Calculated properties

Task: estimate the HSE06+D3 result for an ultrathin sheet of I2 O2 Sr2 Zn1 (No. 139) (3L).
Answer: average nearest-neighbor distance ⟨dNN⟩ 2.562 Å, distance between the outermost atomic planes 25.92 Å and average interlayer distance d 9.680 Å

Q: What does r2SCAN give for the (0001) surface of Co2Pt3Ni (P-3m1) (19.3 Å film)?
A: The average nearest-neighbor distance ⟨dNN⟩ is 2.576 Å, the extent of the slab's atomic coordinates along the surface normal is 17.26 Å and the minimum nearest-neighbour distance is 2.523 Å.

Task: estimate the HSE06 result for the (010) surface of CaBiO2Cl (P21/m) (4.1 Å film).
Answer: average nearest-neighbor distance ⟨dNN⟩ 2.227 Å, extent of the slab's atomic coordinates along the surface normal 2.315 Å and minimum nearest-neighbour distance 2.037 Å

Task: estimate the PBEsol result for a thin film exposing the (100) face of Fe2 Ni5 Pt2 (~12 Å thick, indexed on the ordered crystal's axes, outermost Ni replaced by Mn).
Answer: average nearest-neighbor distance ⟨dNN⟩ 2.475 Å, distance between the outermost atomic planes 10.52 Å and first-neighbor distance from a substitutional site to the film's host atoms 2.482 Å

Q: What does r2SCAN give for the (101) surface of Au2In (I4/mcm) (9.1 Å film)?
A: The average nearest-neighbor distance ⟨dNN⟩ is 2.786 Å, the extent of the slab's atomic coordinates along the surface normal is 7.303 Å and the minimum nearest-neighbour distance is 2.734 Å.

Task: estimate the HSE06 result for the (100) surface of SrGeV2O8 (C2/m) (8.4 Å film).
Answer: average nearest-neighbor distance ⟨dNN⟩ 1.740 Å, extent of the slab's atomic coordinates along the surface normal 7.663 Å and minimum nearest-neighbour distance 1.597 Å

Task: estimate the r2SCAN result for the (010) face of V9 W1 (No. 11) (8.4 Å thick film).
Answer: average nearest-neighbor distance ⟨dNN⟩ 2.472 Å, extent of the slab's atomic coordinates along the surface normal 6.266 Å and minimum nearest-neighbour distance 2.450 Å

Task: estimate the r2SCAN result for the (001) face of Fe1 Ir2 Ni8 (No. 12) (10.9 Å thick film).
Answer: average nearest-neighbor distance ⟨dNN⟩ 2.435 Å, extent of the slab's atomic coordinates along the surface normal 10.04 Å and minimum nearest-neighbour distance 2.365 Å

Task: estimate the PBEsol result for the (111) surface of MnSb2 (Pa-3) (11.2 Å film).
Answer: average nearest-neighbor distance ⟨dNN⟩ 2.693 Å, extent of the slab's atomic coordinates along the surface normal 9.619 Å and minimum nearest-neighbour distance 2.660 Å

Task: estimate the r2SCAN result for the (100) face of F2 O1 Sb2 Sr2 Zr2 (No. 139) (4.3 Å thick film).
Answer: average nearest-neighbor distance ⟨dNN⟩ 2.432 Å, extent of the slab's atomic coordinates along the surface normal 4.698 Å and minimum nearest-neighbour distance 2.183 Å

Q: What does r2SCAN give for the (001) surface of Ti2NbAl9 (Immm) (17.2 Å film)?
A: The average nearest-neighbor distance ⟨dNN⟩ is 2.703 Å, the extent of the slab's atomic coordinates along the surface normal is 15.40 Å and the minimum nearest-neighbour distance is 2.689 Å.

Q: What does r2SCAN give for the (100) face of Ag2 Al2 La1 (No. 129) (13.2 Å thick film)?
A: The average nearest-neighbor distance ⟨dNN⟩ is 2.741 Å, the extent of the slab's atomic coordinates along the surface normal is 11.26 Å and the minimum nearest-neighbour distance is 2.520 Å.